Calculated properties

| crystal | symmetry | system | functional | remark | result |
|---|---|---|---|---|---|
| PtAl2 | Fm-3m, cubic | free-standing 1.88 nm thick (110) film, 9 atomic layers, 300 K, current along [1-10] | r2SCAN | not checked against measurements | ballistic conductance per width 16.0 G₀/nm; ballistic conductance per cross-sectional area 0.659 ×10¹⁵ S/m²; ratio to the bulk's ballistic conductance per area 0.740; ratio to the bulk's conductivity (at the same constant relaxation time) 0.570 |
| Au | Fm-3m, cubic | free-standing 0.71 nm thick (111) film, 3 atomic layers, with 6.8 N atoms/nm² adsorbed in an ordered layer on the top face, 300 K, current along [1-21] | PBEsol + non-self-consistent spin-orbit coupling on rescaled r²SCAN geometries | not checked against measurements | ballistic conductance per width (Fermi level shifted by -0.2 eV) 5.63 G₀/nm; ballistic conductance per width (Fermi level shifted by -0.1 eV) 5.77 G₀/nm; ballistic conductance per width (Fermi level shifted by +0.1 eV) 5.06 G₀/nm; ballistic conductance per width (Fermi level shifted by +0.2 eV) 4.45 G₀/nm |
| TaC | Fm-3m, cubic | free-standing 0.47 nm thick (110) film, 3 atomic layers, 300 K, current along [1-10] | r2SCAN | not checked against measurements; magnetic here, unlike the bulk, perhaps spuriously | ballistic conductance per width 5.54 G₀/nm; ballistic conductance per cross-sectional area 0.906 ×10¹⁵ S/m²; ratio to the bulk's ballistic conductance per area 0.844; ratio to the bulk's conductivity (at the same constant relaxation time) 0.549; share of the ballistic conductance in the majority spin channel 51 % |
| PdSi | Pnma | free-standing 0.61 nm thick (001) film, 8 atomic layers, both faces Si-terminated and cut 0.73 Å above the next Pd layer, 300 K, current along [010] | RPBE on rescaled r²SCAN geometries | not checked against measurements | ballistic conductance per width 6.34 G₀/nm; ballistic conductance per cross-sectional area 0.791 ×10¹⁵ S/m²; ratio to the bulk's ballistic conductance per area 1.63; ratio to the bulk's conductivity (at the same constant relaxation time) 1.38 |
| IrSi | Pnma, orthorhombic | free-standing 3.14 nm thick (001) film, 40 atomic layers, both faces Si-terminated and cut 0.89 Å above the next Ir layer, 300 K, current along [010] | RPBE on rescaled r²SCAN geometries | not checked against measurements | ballistic conductance per width (Fermi level shifted by -0.2 eV) 22.0 G₀/nm; ballistic conductance per width (Fermi level shifted by -0.1 eV) 25.3 G₀/nm; ballistic conductance per width (Fermi level shifted by +0.1 eV) 25.6 G₀/nm; ballistic conductance per width (Fermi level shifted by +0.2 eV) 24.4 G₀/nm |
| CoSi | P213 | free-standing 0.66 nm thick (100) film, 12 atomic layers, both faces Co/Si-terminated and cut 0.87 Å above the next Co/Si layer, with 5.2 Cl atoms/nm² adsorbed in an ordered layer on the top face, 300 K, current along the less conductive in-plane <100> axis | r2SCAN | not checked against measurements; a lower magnetic state may have been missed; magnetic here, unlike the bulk, perhaps spuriously; functionals differ widely on its moments; very sensitive to the Fermi level | ballistic conductance per width 1.31 G₀/nm; ballistic conductance per cross-sectional area 0.154 ×10¹⁵ S/m²; ratio to the bulk's ballistic conductance per area 2.34; ratio to the bulk's conductivity (at the same constant relaxation time) 2.41; share of the ballistic conductance in the majority spin channel 73 %; ratio to the clean film's ballistic conductance (along the same crystal direction) 0.407 |
| AuAl2 | Fm-3m | free-standing 0.35 nm thick (111) film, 3 atomic layers, both faces Al-terminated and cut 0.87 Å above the next Au layer, 300 K, current along [10-1] | PBEsol on rescaled r²SCAN geometries | not checked against measurements | ballistic conductance per width (Fermi level shifted by -0.2 eV) 4.66 G₀/nm; ballistic conductance per width (Fermi level shifted by -0.1 eV) 4.66 G₀/nm; ballistic conductance per width (Fermi level shifted by +0.1 eV) 4.53 G₀/nm; ballistic conductance per width (Fermi level shifted by +0.2 eV) 4.03 G₀/nm |
| RhAl | Pm-3m, cubic | free-standing 5.05 nm thick (110) film, 24 atomic layers, 300 K, current along [001] | PBEsol on rescaled r²SCAN geometries | not checked against measurements | ballistic conductance per width 31.5 G₀/nm; ballistic conductance per cross-sectional area 0.484 ×10¹⁵ S/m²; ratio to the bulk's ballistic conductance per area 1.00; ratio to the bulk's conductivity (at the same constant relaxation time) 0.874 |
| W2N | I41/amd | free-standing 0.21 nm thick (100) film, 1 atomic layer, 300 K, current along [010] | PBEsol on rescaled r²SCAN geometries | not checked against measurements | ballistic conductance per width (Fermi level shifted by -0.2 eV) 2.39 G₀/nm; ballistic conductance per width (Fermi level shifted by -0.1 eV) 2.19 G₀/nm; ballistic conductance per width (Fermi level shifted by +0.1 eV) 2.54 G₀/nm; ballistic conductance per width (Fermi level shifted by +0.2 eV) 2.01 G₀/nm |
| Os | P6_3/mmc, hexagonal | free-standing 0.65 nm thick (0001) film, 3 atomic layers, with 7.7 H atoms/nm² adsorbed in an ordered layer on the top face, 300 K, current along [11-20] | RPBE on rescaled r²SCAN geometries | not checked against measurements | ballistic conductance per width (Fermi level shifted by -0.2 eV) 8.76 G₀/nm; ballistic conductance per width (Fermi level shifted by -0.1 eV) 9.51 G₀/nm; ballistic conductance per width (Fermi level shifted by +0.1 eV) 10.5 G₀/nm; ballistic conductance per width (Fermi level shifted by +0.2 eV) 10.9 G₀/nm |
| Ta2N | P-3m1, trigonal | free-standing 1.24 nm thick (10-10) film, 14 atomic layers, both faces Ta-terminated and cut 0.89 Å above the next Ta layer, 300 K, current along [0001] | RPBE on rescaled r²SCAN geometries | not checked against measurements; functionals differ widely on its moments | ballistic conductance per width 11.5 G₀/nm; ballistic conductance per cross-sectional area 0.712 ×10¹⁵ S/m²; ratio to the bulk's ballistic conductance per area 0.797; ratio to the bulk's conductivity (at the same constant relaxation time) 0.364 |
| NiSi | Pnma, orthorhombic | free-standing 0.67 nm thick (010) film, 4 atomic layers, with 3.5 Cl atoms/nm² adsorbed in an ordered layer on the top face, 300 K, current along [001] | RPBE on rescaled r²SCAN geometries | not checked against measurements | ballistic conductance per width 2.85 G₀/nm; ballistic conductance per cross-sectional area 0.326 ×10¹⁵ S/m²; ratio to the bulk's ballistic conductance per area 0.665; ratio to the bulk's conductivity (at the same constant relaxation time) 0.326; ratio to the clean film's ballistic conductance (along the same crystal direction) 0.714 |